Calculated properties

| compound | symmetry | system | functional | remark | result |
|---|---|---|---|---|---|
| 4H-SiC | P6_3mc | silicon-site germanium adjacent to a vacancy on the carbon sublattice, hk pair with h on the Si sublattice and k on the C sublattice, net magnetic moment 1 μB when the charge is +1 and 0 μB when it is 0 | r2SCAN + one-dimensional multiphonon theory with HSE06 coupling | from an extrapolated curve; other routes probably dominate; such values missed their lab check badly, and real capture can be far faster | direct multiphonon-emission cross section for conduction-band electron capture at room temperature, q = +1 1.7e-16 cm² |
| AlN | - | aluminum-site boron adjacent to a vacancy on the nitrogen sublattice, net spin moment: 0 μB for charge +1, 1 μB for charge 0 | HSE06 + one-dimensional multiphonon theory | other routes probably dominate; such values missed their lab check badly, and real capture can be far faster | direct multiphonon-emission cross section for conduction-band electron capture at room temperature, q = +1 2.7e-16 cm²; direct multiphonon-emission cross section for conduction-band electron capture at 150 K, q = +1 5.4e-16 cm²; direct multiphonon-emission cross section for conduction-band electron capture at 450 K, q = +1 1.9e-16 cm²; Cn (300 K, direct multiphonon capture, defect charge q = +1 before capture) 5.8e-09 cm³/s; Ea of the electron capture cross section around 300 K, defect initially in charge state +1 -0.02 eV |
| tetragonal rutile SnO2 | - | tin-site ruthenium, net spin moment: 3 μB for charge +1, 2 μB for charge 0 | r2SCAN + one-dimensional multiphonon theory with HSE06 coupling | other routes probably dominate; depends on where the coupling is taken; such values missed their lab check badly, and real capture can be far faster | hole-capture cross section of the 0 charge state at room temperature, direct multiphonon process 9.9e-18 cm² |
| β-Si3N4 | P6_3/m | silicon-site aluminum adjacent to silicon-site carbon, net spin moment: 1 μB for charge -2, 0 μB for charge -3 | r2SCAN + one-dimensional multiphonon theory with HSE06 coupling | the pair isn't bound at some charges; the repulsion is overstated; such values missed their lab check badly, and real capture can be far faster | direct multiphonon-emission cross section for conduction-band electron capture at room temperature, q = -2 7.1e-22 cm² |
| ZnO | - | oxygen-site sulfur adjacent to a vacancy on the oxygen sublattice, spin magnetic moments of 0 and 1 μB in charge states +2 and +1, respectively, metastable in charge state +1 | DD-r2SCAN + one-dimensional multiphonon theory with HSE06 coupling | one charge is never the lowest (negative U); such values missed their lab check badly, and real capture can be far faster | hole-capture cross section of the +1 charge state at room temperature, direct multiphonon process 6.3e-23 cm² |
| alpha-Al2O3 | R-3c | In on Al's site, net spin 1 μB at charge +1 and 0 μB at charge 0 | r2SCAN + one-dimensional multiphonon theory with HSE06 coupling | one charge would lose its carrier to a band; depends on the cell's size; from an extrapolated curve; other routes probably dominate; such values missed their lab check badly, and real capture can be far faster | hole-capture cross section of the 0 charge state at room temperature, direct multiphonon process 8.9e-21 cm² |
| BN | F-43m | boron-site carbon, net spin moment: 1 μB for charge 0, 0 μB for charge -1 | r2SCAN + one-dimensional multiphonon theory with HSE06 coupling | one charge is never the lowest (negative U); such values missed their lab check badly, and real capture can be far faster | direct multiphonon-emission cross section for conduction-band electron capture at room temperature, q = 0 6.5e-16 cm² |
| monoclinic ZrO2 | P21/c | Pd on Zr's site, net spin 2 μB at charge +2 and 1 μB at charge +1, in a metastable form at charge +1 | DD-r2SCAN + one-dimensional multiphonon theory with HSE06 coupling | the same atoms are lower as another defect; the host also self-traps holes; such values missed their lab check badly, and real capture can be far faster | hole-capture cross section of the +1 charge state at room temperature, direct multiphonon process 2.5e-17 cm² |
| InGaZnO4 | P2/m | zinc-site aluminum adjacent to an oxygen self-interstitial, ordered-cation model, N↑ − N↓ equivalent to 1 μB at q = 0 and 0 μB at q = -1 | r2SCAN + one-dimensional multiphonon theory with HSE06 coupling | one charge is never the lowest (negative U); from an extrapolated curve; other routes probably dominate; such values missed their lab check badly, and real capture can be far faster | hole-capture cross section of the -1 charge state at room temperature, direct multiphonon process 5e-15 cm² |
| C-type Y2O3 | - | yttrium-site nickel, at the Y site with 6 O neighbors (average distance 2.28 Å), spin moment 0 μB in the +1 charge state and 1 μB in the 0 charge state | HISS + one-dimensional multiphonon theory with HSE06 coupling | a lower electronic state was found; the host also self-traps holes; such values missed their lab check badly, and real capture can be far faster | hole-capture cross section of the 0 charge state at room temperature, direct multiphonon process 2.2e-16 cm² |
| cubic diamond (C) | - | substitutional boron impurity adjacent to a single vacancy, net spin moment: 0 μB for charge +1, 1 μB for charge 0 | DD-r2SCAN + one-dimensional multiphonon theory with HSE06 coupling | other routes probably dominate; such values missed their lab check badly, and real capture can be far faster | hole-capture cross section of the 0 charge state at room temperature, direct multiphonon process 5.5e-19 cm² |
| HfZrO4 | Pc | oxygen self-interstitial, net spin moment: 1 μB for charge -1, 0 μB for charge -2 | HISS + one-dimensional multiphonon theory with HSE06 coupling | one charge is never the lowest (negative U); such values missed their lab check badly, and real capture can be far faster | direct multiphonon-emission cross section for conduction-band electron capture at room temperature, q = -1 5.6e-24 cm² |
| zinc-blende ZnS | - | vacancy on the sulfur sublattice, net spin moment: 0 μB for charge +2, 1 μB for charge +1 | HSE06 + one-dimensional multiphonon theory | one charge is never the lowest (negative U); from an extrapolated curve; near or past the s-wave limit, so it only shows fast capture; such values missed their lab check badly, and real capture can be far faster | direct multiphonon-emission cross section for conduction-band electron capture at room temperature, q = +2 6.8e-13 cm²; direct multiphonon-emission cross section for conduction-band electron capture at 150 K, q = +2 3.7e-13 cm²; direct multiphonon-emission cross section for conduction-band electron capture at 450 K, q = +2 7.4e-13 cm²; Cn (300 K, direct multiphonon capture, defect charge q = +2 before capture) 1.8e-05 cm³/s; Ea of the electron capture cross section around 300 K, defect initially in charge state +2 0.01 eV |
| bixbyite In2O3 | - | indium-site gallium adjacent to a vacancy on the indium sublattice, at In sites with 6 O neighbors (average 2.19 Å) and 6 O neighbors (average 2.19 Å), spin moment 1 μB in the 0 charge state and 0 μB in the -1 charge state | r2SCAN + one-dimensional multiphonon theory with HSE06 coupling | a lower electronic state was found; such values missed their lab check badly, and real capture can be far faster | direct multiphonon-emission cross section for conduction-band electron capture at room temperature, q = 0 2.8e-19 cm² |
| rutile TiO2 | - | titanium-site gold, total magnetization 1 μB (charge 0) and 0 μB (charge -1), defect in a metastable atomic configuration at charges 0 and -1 | HSE06 + one-dimensional multiphonon theory | one charge is never the lowest (negative U); depends on the cell's size; the host also self-traps holes; a lower state was found; other routes probably dominate; depends on where the coupling is taken; such values missed their lab check badly, and real capture can be far faster | hole-capture cross section of the -1 charge state at room temperature, direct multiphonon process 1.6e-18 cm²; hole-capture cross section of the -1 charge state at 150 K, direct multiphonon process 1.9e-18 cm²; hole-capture cross section of the -1 charge state at 450 K, direct multiphonon process 1.5e-18 cm²; hole capture coefficient Cp at room temperature by direct multiphonon capture, initial charge state -1 1.2e-11 cm³/s; Ea(σp) near 300 K, q = -1 before capture 0.00 eV |
| hexagonal La2O3 | P-3m1 | lanthanum-site bismuth, spin magnetic moments of 0 and 1 μB in charge states 0 and -1, respectively, metastable in charge state 0 | DD-r2SCAN + one-dimensional multiphonon theory with HSE06 coupling | one charge is never the lowest (negative U); from an extrapolated curve; other routes probably dominate; such values missed their lab check badly, and real capture can be far faster | direct multiphonon-emission cross section for conduction-band electron capture at room temperature, q = 0 7e-17 cm² |
| β-Ga2O3 | C2/m | gallium-site iron adjacent to the hydrogen interstitial, at the Ga site with 6 O neighbors (average distance 2.00 Å), spin moment 4 μB in the +2 charge state and 5 μB in the +1 charge state | HISS + one-dimensional multiphonon theory with HSE06 coupling | the pair isn't bound at some charges; the host also self-traps holes; the repulsion is overstated; such values missed their lab check badly, and real capture can be far faster | hole-capture cross section of the +1 charge state at room temperature, direct multiphonon process 2.2e-21 cm² |
| wurtzite GaN | P63mc | Zn on Ga's site next to a vacancy of Ga, net spin 0 μB at charge 0 and 1 μB at charge -1, in a metastable form at charge -1 | HISS + one-dimensional multiphonon theory with HSE06 coupling | the same atoms are lower as another defect; such values missed their lab check badly, and real capture can be far faster | direct multiphonon-emission cross section for conduction-band electron capture at room temperature, q = 0 4.9e-16 cm² |
| quartz (SiO2) | P3_221 | silicon-site aluminum adjacent to the hydrogen interstitial, net spin moment: 1 μB for charge +1, 0 μB for charge 0 | r2SCAN + one-dimensional multiphonon theory with HSE06 coupling | one charge would lose its carrier to a band; depends on the cell's size; such values missed their lab check badly, and real capture can be far faster | hole-capture cross section of the 0 charge state at room temperature, direct multiphonon process 1.1e-18 cm² |
| diamond cubic Si | Fd-3m | Zn on Si's site next to interstitial O, net spin 1 μB at charge -1 and 0 μB at charge -2 | HSE06 + one-dimensional multiphonon theory | the pair isn't bound at some charges; one vibration describes it poorly; from an extrapolated curve; other routes probably dominate; such values missed their lab check badly, and real capture can be far faster | hole-capture cross section of the -2 charge state at room temperature, direct multiphonon process 1.1e-23 cm²; hole-capture cross section of the -2 charge state at 450 K, direct multiphonon process 2.3e-22 cm²; hole capture coefficient Cp at room temperature by direct multiphonon capture, initial charge state -2 1.7e-16 cm³/s; Ea(σp) near 300 K, q = -2 before capture 0.18 eV |
| Ge | - | substitutional carbon impurity adjacent to a substitutional carbon impurity, net spin moment: 1 μB for charge -1, 0 μB for charge -2 | HSE06 + one-dimensional multiphonon theory | the spin is unsure; the pair isn't bound at some charges; such values missed their lab check badly, and real capture can be far faster | direct multiphonon-emission cross section for conduction-band electron capture at room temperature, q = -1 1.3e-15 cm²; direct multiphonon-emission cross section for conduction-band electron capture at 150 K, q = -1 1.2e-15 cm²; direct multiphonon-emission cross section for conduction-band electron capture at 450 K, q = -1 1.2e-15 cm²; Cn (300 K, direct multiphonon capture, defect charge q = -1 before capture) 3.3e-08 cm³/s; Ea of the electron capture cross section around 300 K, defect initially in charge state -1 0.00 eV |
| tetragonal SrTiO3 | I4/mcm | Ir on Ti's site, net spin 2 μB at charge +1 and 1 μB at charge 0 | HISS + one-dimensional multiphonon theory with HSE06 coupling | depends on the cell's size; may include a distortion of the host itself; from an extrapolated curve; other routes probably dominate; such values missed their lab check badly, and real capture can be far faster | direct multiphonon-emission cross section for conduction-band electron capture at room temperature, q = +1 5.6e-18 cm² |
| MgO | - | magnesium-site chromium, net spin moment: 2 μB for charge +2, 3 μB for charge +1 | HSE06 + one-dimensional multiphonon theory | other routes probably dominate; such values missed their lab check badly, and real capture can be far faster | hole-capture cross section of the +1 charge state at room temperature, direct multiphonon process 2.6e-23 cm²; hole-capture cross section of the +1 charge state at 150 K, direct multiphonon process 3e-24 cm²; hole-capture cross section of the +1 charge state at 450 K, direct multiphonon process 7.9e-23 cm²; hole capture coefficient Cp at room temperature by direct multiphonon capture, initial charge state +1 2e-16 cm³/s; Ea(σp) near 300 K, q = +1 before capture 0.07 eV |
| Si2N2O | Cmc2_1 | silicon-site chromium, net spin moment: 3 μB for charge -3, 4 μB for charge -4 | HISS + one-dimensional multiphonon theory with HSE06 coupling | one charge is never the lowest (negative U); the same atoms are lower as another defect; the spin is unsure; an unsure charge correction; the repulsion is overstated; such values missed their lab check badly, and real capture can be far faster | direct multiphonon-emission cross section for conduction-band electron capture at room temperature, q = -3 1.8e-23 cm² |